transition-state theory on optB88-vdW//r2SCAN+rVV10 predicts that methylsilane adsorbed on Si(100)-(2×1), with one H on each dimer atom (1.18 nm² cell) (remark: not checked against measurements) has a lg(k_des/s⁻¹), molecular desorption, T = 150 °C of 12.4 and a lg(k_des/s⁻¹), molecular desorption, T = 250 °C of 12.9. TASK on r2SCAN geometries gives heavily Ge-doped 4H-SiC (P6_3mc) with 6.25% substitution on the Si sublattice (3.0×10²¹ cm⁻³) (periodic array of neutral dopants, site beside 4 C (hexagonal), at the undoped r2SCAN lattice, site symmetry 3m, no spin-orbit coupling) (remark: not checked against measurements; another form is close in energy, and other methods may prefer it) a ΔEC on doping, lowest sublevel of the split edge of 0.006 eV, a Bloch spectral weight of the lowest-lying level of the split CB edge of 29 %, a shift of the second-lowest split CBM level upon doping of 0.068 eV, a Bloch spectral weight of the next-to-lowest level of the split CB edge of 61 %, a ΔE on doping (3rd-lowest sublevel of the split CB edge) of 0.307 eV and a spectral weight of the third-lowest level into which the conduction band edge splits of 8 %. PBEsol on rescaled r2SCAN geometries gives one hydrogen atom introduced into the amorphous Pd80Si20 structure (in one cell, at the most stable site, with nearby atoms Pd 1.76, Pd 1.94, Pd 1.96, Pd 2.05, Pd 2.15 Å away, without zero-point energy) (remark: the same calculation in r2SCAN missed its lab check on diffusion barriers; a learned potential made the glass) a solution energy per atom at the most stable site relative to H2 gas of -0.38 eV. r2SCAN+rVV10 gives the reaction Al-N + H2O → Al-OH + H-N of one molecule with one Al-N bond in amorphous phase of AlN (mean over 2 typical bonds) (remark: this method missed its lab check on reaction energies; a learned potential made the glass; the search is unsure in glasses with a metal; many such bonds gave no path; at some sites the attacked bond doesn't fully break) a reaction energy ΔE referenced to the isolated molecule and the bare glass, negative if favorable of 0.90 eV.